DFT results

OH-terminated β-Ga2O3(010) (5.8 terminal and 5.8 bridging groups per nm²) after exchange of 2.9 OH groups per nm² for fluorine, surface area of 1.37 nm² per cell; RPBE//r2SCAN+rVV10; modification-induced vacuum level shift, measured against the potential deep inside the slab 0.74 eV